Simulation summary

According to r²SCAN, Sc$_{2}$TiInN [P4/mmm] has an elastic constant (C11) of 226 GPa, an elastic constant (C12) of 44.7 GPa, an elastic constant (C13) of 76.4 GPa, an elastic constant (C33) of 260 GPa, an elastic constant (C44) of 87.0 GPa and an elastic constant (C66) of 80.2 GPa.